Calculated properties

- 3C-silicon carbide, iron-on-silicon substitution, 1 out of 27: WC (remark: doubtful: it includes the strain energy of another functional's geometry) energy of substitution 3.4 eV
- La2Pt3AgGe4 in C222, Sb substituting for Ge (site 3 of 3), 1 in 12: r2SCAN meta-GGA energy of substitution -0.3 eV
- CuGa2AsSe2 in I-4m2, Ge substituting for As, 1 in 9: N12 energy of substitution 1.0 eV
- NbRu2Cu in P4/mmm, tetragonal, iron-on-ruthenium substitution, 1 out of 16: r2SCAN meta-GGA (remark: doubtful: the cells may be in different spin or electronic states, so their differences needn't come from the stated change) energy of substitution -0.1 eV
- ZrIrGa5 in P4/mmm, tetragonal, lithium-on-gallium substitution (12-fold site), 1 out of 20: BEEF-vdW (remark: doubtful) energy of substitution -0.4 eV
- Sc12TiIn3 in P4/mmm, tetragonal, magnesium-on-indium substitution (site 1 of 2), 1 out of 6: HSE06 hybrid DFT (remark: doubtful: it includes the strain energy of another functional's geometry) energy of substitution 1.3 eV
- Zn2GeO4 (zinc germanate) in I41/amd, tetragonal, silicon-on-germanium substitution, 1 out of 4: HSE06 hybrid DFT (remark: doubtful: it includes the strain energy of another functional's geometry) energy of substitution -3.1 eV
- CoIrF6 in R-3, Sb substituting for Co, 1 in 4: DFT (PBEsol) energy of substitution -1.0 eV
- PbSnS2 in P21/c, In substituting for Pb, 1 in 8: r2SCAN+rVV10 energy of substitution 0.7 eV
- HfPtSi in Pnma, orthorhombic, bismuth-on-silicon substitution, 1 out of 8: MS1 (remark: doubtful: it includes the strain energy of another functional's geometry) energy of substitution 3.1 eV
- CsAlCl4 (cesium tetrachloroaluminate) in Pnma, orthorhombic, sulfur-on-chlorine substitution (site 1 of 3), 1 out of 32: HSE06 hybrid DFT energy of substitution 2.9 eV
- ScPtIn2 in Cmcm, orthorhombic, gallium-on-indium substitution, 1 out of 16: r2SCAN meta-GGA energy of substitution -0.2 eV